With GGA-PBE, we obtain for rock-salt LuSe(110) (film thickness 4.0 Å) a ⟨dNN⟩ of 2.688 Å, a slab thickness between the outermost nuclei of 2.519 Å and a minimum nearest-neighbour distance of 2.688 Å.
Calculations on Al5InSb6(10-10) [P31m] (film thickness 13.1 Å) with LDA yield a ⟨dNN⟩ of 2.648 Å, a slab thickness between the outermost nuclei of 11.68 Å and a minimum nearest-neighbour distance of 2.606 Å.